r2SCAN with HSE06's shift run on glassy Ge27Sb13Se40S20 (remark: a learned potential made the glass; this method failed a lab check: Tauc gap, between like materials) finished: calculated Tauc gap = 1.58 eV
r2SCAN with HSE06's shift run on glassy 57ZnO-25SnO2-18WO3 (mol%) (remark: a learned potential made the glass) finished: calculated Tauc gap = 3.32 eV, refractive index at 633 nm = 2.017
r2SCAN with HSE06's shift run on glassy 62.9Al2O3-9.5B2O3-13.8SiO2-13.8TiO2 (mol%) (remark: a learned potential made the glass) finished: calculated Tauc gap = 4.36 eV, refractive index at 633 nm = 1.695
r2SCAN with HSE06's shift run on glassy 57HfO2-43TiO2 (mol%) (remark: a learned potential made the glass) finished: calculated Tauc gap = 4.13 eV, refractive index at 633 nm = 2.223
r2SCAN with HSE06's shift run on glassy 29La2O3-71TeO2 (mol%) (remark: a learned potential made the glass) finished: calculated Tauc gap = 4.00 eV, refractive index at 633 nm = 2.047
r2SCAN with HSE06's shift run on glassy Ge15As12In7Se66 (remark: a learned potential made the glass; this method failed a lab check: Tauc gap, between like materials) finished: calculated Tauc gap = 1.68 eV
r2SCAN with HSE06's shift run on glassy 65.9SnO2-13.6In2O3-20.5MgO (mol%) (remark: a learned potential made the glass) finished: calculated Tauc gap = 2.38 eV, refractive index at 633 nm = 2.057
r2SCAN with HSE06's shift run on amorphous Zr42Hf35Si23 oxide (remark: a learned potential made the glass) finished: calculated Tauc gap = 5.37 eV, refractive index at 633 nm = 1.995
r2SCAN with HSE06's shift run on glassy 22.7Y2O3-38TiO2-23.3HfO2-16SiO2 (mol%) (remark: a learned potential made the glass) finished: calculated Tauc gap = 4.51 eV, refractive index at 633 nm = 2.040
r2SCAN with HSE06's shift run on glassy Ge34Te66 (remark: a learned potential made the glass; this method failed a lab check: Tauc gap, between like materials) finished: calculated Tauc gap = 0.474 eV
r2SCAN with HSE06's shift run on glassy Ge22Ga12Sb12Se54 (remark: a learned potential made the glass; this method failed a lab check: Tauc gap, between like materials) finished: calculated Tauc gap = 1.10 eV
r2SCAN with HSE06's shift run on amorphous Si65Zr25Ca10 oxynitride with 44% N (remark: a learned potential made the glass) finished: calculated Tauc gap = 3.73 eV, refractive index at 633 nm = 1.975
r2SCAN with HSE06's shift run on glassy Ge20Se59Te21 (remark: a learned potential made the glass; this method failed a lab check: Tauc gap, between like materials) finished: calculated Tauc gap = 1.26 eV
r2SCAN with HSE06's shift run on glassy Ge40As26Se34 (remark: a learned potential made the glass; this method failed a lab check: Tauc gap, between like materials) finished: calculated Tauc gap = 0.718 eV
r2SCAN with HSE06's shift run on glassy 47.2Al2O3-38Lu2O3-14.8HfO2 (mol%) (remark: a learned potential made the glass) finished: calculated Tauc gap = 5.63 eV, refractive index at 633 nm = 1.832
r2SCAN with HSE06's shift run on amorphous Si77Ca23 oxynitride with 52% N (remark: a learned potential made the glass) finished: calculated Tauc gap = 4.93 eV, refractive index at 633 nm = 1.817
r2SCAN with HSE06's shift run on glassy 95.8HfO2-4.2Sc2O3 (mol%) (remark: a learned potential made the glass) finished: calculated Tauc gap = 5.36 eV, refractive index at 633 nm = 2.120
r2SCAN with HSE06's shift run on glassy Ge44Se44Te12 (remark: a learned potential made the glass; this method failed a lab check: Tauc gap, between like materials) finished: calculated Tauc gap = 0.843 eV
r2SCAN with HSE06's shift run on amorphous Hf45Zr35Si20 oxide (remark: a learned potential made the glass) finished: calculated Tauc gap = 5.41 eV, refractive index at 633 nm = 2.019
r2SCAN with HSE06's shift run on amorphous Sn67In22Si11 oxide (remark: a learned potential made the glass) finished: calculated Tauc gap = 2.48 eV, refractive index at 633 nm = 2.019
r2SCAN with HSE06's shift run on glassy 54HfO2-27SiO2-19ZrO2 (mol%) (remark: a learned potential made the glass) finished: calculated Tauc gap = 5.44 eV, refractive index at 633 nm = 1.942
r2SCAN with HSE06's shift run on glassy 60HfO2-28ZrO2-12SiO2 (mol%) (remark: a learned potential made the glass) finished: calculated Tauc gap = 5.33 eV, refractive index at 633 nm = 2.071
r2SCAN with HSE06's shift run on glassy 50BaO-34HfO2-16ZrO2 (mol%) (remark: a learned potential made the glass) finished: calculated Tauc gap = 5.19 eV, refractive index at 633 nm = 1.940
r2SCAN with HSE06's shift run on glassy 33.1Ta2O5-49.6ZrO2-17.3Al2O3 (mol%) (remark: a learned potential made the glass) finished: calculated Tauc gap = 4.84 eV, refractive index at 633 nm = 2.066